DFT results

Y7Te2 (Pnma)
functional: r2SCAN+rVV10
logarithmic volume derivative of the magnetic moment: 1.35
bulk modulus: 46.0 GPa

YMnAl5 (P4/mmm)
functional: r2SCAN
logarithmic volume derivative of the magnetic moment: 1.30
bulk modulus: 80.0 GPa

Cr3Se2S2 (C2/m)
functional: r2SCAN
logarithmic volume derivative of the magnetic moment: 0.36
bulk modulus: 78.8 GPa

Sc2Rh3Ir3B4 (P2/m)
functional: r2SCAN
logarithmic volume derivative of the magnetic moment: 0.49
bulk modulus: 251 GPa

ordered Ba0.5Sr1.5Au (C2/m)
functional: r2SCAN
logarithmic volume derivative of the magnetic moment: -1.05
bulk modulus: 19.3 GPa

V5WCr4 (P4/mmm)
functional: r2SCAN
logarithmic volume derivative of the magnetic moment: 4.65
bulk modulus: 148 GPa

Ru2CrSb (Fm-3m)
functional: r2SCAN
logarithmic volume derivative of the magnetic moment: 0.68
bulk modulus: 215 GPa

Y5Sc4Pt4 (I4/m)
functional: r2SCAN
logarithmic volume derivative of the magnetic moment: 2.02
bulk modulus: 83.8 GPa